formula, space group, method, result
Ba2Zn4InGa3, P-4m2, r²SCAN, In quadrupolar coupling constant CQ (absolute value) 192 MHz; highest In NQR frequency 31.9 MHz
Sr2Pd4ZnAs3, P-4m2, r²SCAN, Zn quadrupolar coupling constant CQ (absolute value) 7.40 MHz; highest Zn NQR frequency 2.22 MHz